DFT results

* initially bare Ge(100), with buckled dimers (p(2×2)), then modified (added HF: 1.6 per nm²), recoil ejection of GeF from the surface, kick along the outward normal to the group GeF as a whole, which has 3 Ge-Ge bonds to the surface and whose Ge lies 1.68 Å below the highest atom, 1.28 nm² cell at 0 K, one trajectory after a recoil of 6.676 eV: r²SCAN molecular dynamics vertical displacement of GeF at 145.3 fs 3.52 Å, vertical displacement of GeF at 179.8 fs 4.01 Å, vertical displacement of GeF at 220.3 fs 4.52 Å